polar orthorhombic (Pca21) HfO2 with Be on 3.12% of the cation sites and compensating vacancies on 1.56% of the O sites, (001) film at -2% biaxial strain, one quasi-random Hf31BeO63 cell / HSE06 on r²SCAN+rVV10 geometries (remark: not checked against measurements) / calculated band gap (counting any defect levels) 5.44 eV
wurtzite AlN doped with 16.7% Lu on the cation sites, (0001) film, +2% biaxial strain, Al₄₀Lu₈N₄₈ SQS cell, homogeneous polarization switching via the h-BN-like structure / HSE06 on r²SCAN+rVV10 geometries / calculated band gap (at the transition state) 3.37 eV
HfO₂, polar orthorhombic phase (Pca21), -3% biaxially strained (101) film, homogeneous polarization reversal, O ions traversing the metal planes, Pbcm path / HSE06 on r²SCAN+rVV10 geometries / calculated band gap (at the transition state) 5.99 eV
polar orthorhombic Hf₀.₅Zr₀.₅O₂ (space group 29) with cation-site Eu at 18.8% and compensating O vacancies on 4.69% of the O sublattice, zero pressure, one Hf₁₃Zr₁₃Eu₆O₆₁ SQS / HSE (remark: not checked against measurements; the polar phase is strongly distorted; a more distorted form of the stress-free polar phase is lower; 4f levels left out) / calculated band gap (counting any defect levels) 5.37 eV
HfO₂ in the tetragonal P42/nmc phase with 9.38% cerium substitution on the cation sublattice, zero pressure, one Hf₂₉Ce₃O₆₄ SQS / LDA (remark: not checked against measurements) / calculated band gap (counting any defect levels) 2.36 eV
Ga-substituted Al₀.₆₇Sc₀.₃₃N in the zinc blende structure, with a Ga cation site fraction of 33.3%, zero pressure, one Sc₁₆Al₁₆Ga₁₆N₄₈ SQS / r²SCAN+rVV10 (remark: the same calculation in HSE06 missed its lab check) / calculated band gap (counting any defect levels) 3.33 eV
wurtzite AlN with Ca on 12.5% of the cation sites and Ge on 12.5% of the cation sites, stress-free, one quasi-random Al36Ca6Ge6N48 cell / HSE (remark: this method missed its lab check) / calculated band gap (counting any defect levels) 3.09 eV
polar orthorhombic (Pca21) ZrO2 with Gd on 12.5% of the cation sites and compensating vacancies on 3.12% of the O sites, (111) film at 0% biaxial strain, one quasi-random Zr28Gd4O62 cell / HSE06 on r²SCAN+rVV10 geometries (remark: not checked against measurements; a more distorted form of the stress-free polar phase is lower; 4f levels left out) / calculated band gap (counting any defect levels) 5.01 eV
Er-substituted GaN in the zinc blende structure, with an Er cation site fraction of 8.33%, zero pressure, one Ga₄₄Er₄N₄₈ SQS / GGA-PBEsol (remark: the same calculation in HSE06 missed its lab check; 4f levels left out) / calculated band gap (counting any defect levels) 1.78 eV
Pca2₁ Hf₀.₅Zr₀.₅O₂ with Y on 6.25% and Ta on 6.25% of the cation sites, zero pressure, one Hf₁₄Zr₁₄Y₂Ta₂O₆₄ SQS / HSE (remark: not checked against measurements) / calculated band gap (counting any defect levels) 5.36 eV
GaN with 8.33% cation-site B doping in the layered-hexagonal (h-BN-type) phase, layers held planar, epitaxially strained to the (0001) plane of the wurtzite phase at -3% biaxial strain, single Ga₄₄B₄N₄₈ SQS / r²SCAN+rVV10 (remark: the same calculation in HSE06 missed its lab check) / calculated band gap (counting any defect levels) 2.18 eV
rock salt AlN with Zn on 12.5% of the cation sites and Zr on 12.5% of the cation sites, stress-free, one quasi-random Al36Zn6Zr6N48 cell / LDA (remark: the same calculation in HSE06 missed its lab check) / calculated band gap (counting any defect levels) 1.28 eV